Simulation summary

With PET-MAD-S 1.6+D3(BJ) (machine-learned potential), we obtain for tetragonal LiOH (lithium hydroxide) (P4/nmm, tetragonal) (-0.8% uniaxial strain parallel to [110]) a strain energy of 0.142 meV atom⁻¹ and an applied uniaxial stress (σ > 0 for tension) of -0.687 GPa.